MoSnS4 (space group I-4) was studied in HSE06 hybrid DFT, where its calculated smallest direct gap equals 0.363 eV.
Within DD-r2SCANH, SrBi2In2O7 (space group R32) is found to have a calculated smallest direct gap of 5.460 eV.
CuLaMgP₂ (space group P3m1, #156) was studied in PBE0, where its calculated smallest direct gap equals 2.505 eV.
Cs3AsS3 (space group R3m) was studied in HSE06 hybrid DFT, where its calculated smallest direct gap equals 3.445 eV.